Computed values

Compound  Space group  System  Functional  Remark  Result
AgBrCl  Cm  -  r²SCAN  -  density of states within about 0.2 eV of the Fermi level 0.734 states/eV per atom; mean Fermi velocity 3.185 10⁵ m/s
W3MoSe4Te4  P-6m2  neutral Mo-on-W antisite (next to 3 Se and 3 Te), 48-site supercell, all Δμ = 0 relative to the elemental phases  LAK  doubtful: it includes the strain energy of another functional's geometry  formation energy -0.63 eV
Zn4SSeTe2  R3m  I at the Se position (site 2 of 2), 1-in-6 replacement  MACE-MPA-0 (machine-learned potential)  -  substitution energy 0.74 eV
BaSrGe3  Cmcm  (001) facet, 4.2 Å slab  r²SCAN  -  calculated band gap 0.00 eV
Zr3Pt4As4  I-42m  -  PET-MAD-S 1.6 (machine-learned potential)  -  formation energy -0.92 eV per atom
Ni2Al3  I4/mmm  -  r2SCAN+rVV10  -  density of states within about 0.4 eV of the Fermi level 0.256 states/eV per atom
Ti5Cr2C2N5  R3m  Pb substituting for Ti (site 3 of 5), 20% Pb  PBEsol  -  density of states within about 0.4 eV of the Fermi level 0.385 states/eV per atom; spin polarisation near the Fermi level 22.50 %; net spin moment of the cell 4.25 μB; largest spin moment on one atom 2.154 μB
AuAsTe  Pnma  (001) facet, 8.6 Å slab  r²SCAN  -  density of states within about 0.2 eV of the Fermi level 0.572 states/eV per atom
NbO2I  Pnma  free-standing 2D crystal, 1L nanosheet  HSE06+D3(BJ)  -  calculated smallest direct gap 1.935 eV
BaPt2Zn4  P4_2/mnm  (100) facet, 11.8 Å slab  MACE-MPA-0 (machine-learned potential)  -  surface energy 0.92 J/m²
TaMo2ReSe8  Pmm2  -  MS-B86bl  -  density of states within about 0.4 eV of the Fermi level 0.406 states/eV per atom
MnCu4S5  I-4  (100) surface, 4.0 Å film  HSE06  -  density of states within about 0.2 eV of the Fermi level 0.251 states/eV per atom; spin polarisation near the Fermi level -24.01 %; largest spin moment on one atom 2.802 μB
tetragonal scheelite BiVO4  -  (101) facet, 4.7 Å slab  HSE06  -  calculated band gap 4.60 eV
FeSeS  P2_1/c  Sb at the S position, 1-in-8 replacement  r²SCAN  -  substitution energy 1.91 eV
SrN6  Fddd  (010) facet, 5.7 Å slab  TPSS  -  electron affinity 1.61 eV
CuP4  P2_1/c  (010) facet, 4.8 Å slab  PBEsol  -  work function 4.95 eV
TiMo2TaSi4  Pmm2  -  OFR2  -  density of states within about 0.4 eV of the Fermi level 0.478 states/eV per atom
Mg3SSe2  Cc  -  N12-SX  doubtful  hole mass (harmonic mean over directions) 0.658 m_e
CeIrAlH2  P6_3/mmc  neutral C interstitial, simulation box of 30 atoms  r²SCAN  doubtful  net spin moment of the cell 5.642 μB
Cs2TeCl4Br2  I4/mmm  -  HISS  -  calculated widest gap near the Fermi level 3.294 eV; calculated gap between filled and empty levels 3.294 eV
W3Ag2  C2/m  -  PBEsol  -  density of states within about 0.2 eV of the Fermi level 0.629 states/eV per atom
Ti3Ni  Imm2  -  PBEsol  -  density of states within about 0.4 eV of the Fermi level 1.182 states/eV per atom
Sc2AsSe  R-3m  (11-20) facet, 9.5 Å slab  PBEsol  -  work function 3.47 eV
Sr2GdO4  Pbam  (100) facet, 15.3 Å slab  PBEsol  -  work function 5.09 eV